Calculated properties

## CsRbH2 (R-3m), neutral Rb vacancy, 28-atom cell
DFT (PBEsol) results
avg. 1NN radial relaxation around the defect (+ outward, − inward): 0.355 Å
maximum displacement of a host atom from its unrelaxed position: 0.367 Å